Computed values

Formula, Space group, Theory, Remark, mh* (harmonic average over directions) [mₑ]
ZnSiN2, R3m, GLLB-SC, -, 0.864
Sr4Zr2SnPbO12, P4/m, GGA-PBEsol, doubtful, 2.543
zinc gallium sulfide (ZnGa2S4), R-3m, revPBE+D3(BJ), -, 0.875
Na4SeS5, Cm, r2SCAN+rVV10, doubtful, 1.581